formula  space group  case  theory  min. E_g^dir (G0W0, r2SCAN start) [eV]  G₀W₀/r²SCAN gap difference E_g(direct) − E_g(fundamental) [eV]
orthorhombic HfCaO3  #62  start: r²SCAN  G₀W₀@r²SCAN  6.88  0.00